DFT results

a-InGaZnO<sub>4</sub>, O atom (bonded to 2 In, 1 Ga and 1 Zn; 3.59 Å from the defect) at an O vacancy holding one H (charge +1; as H on metal; the missing O was bonded to 2 In and 1 Zn; nearest metals In at 2.1 Å, In at 2.1 Å, Zn at 2.3 Å, Ga at 2.9 Å and Zn at 3.1 Å) by DFT-r2SCAN (remark: not checked against measurements; a learned potential made the glass; the structure isn't a minimum in HSE06; without the cell's charged background, about 0.2 eV higher per unit of positive charge; with the core hole its sign may differ) → initial-state O 1s core-level binding energy shift relative to the O average in the defect-free film -0.29 eV, O 1s BE shift (initial state only, same atom, defective minus pristine) 0.04 eV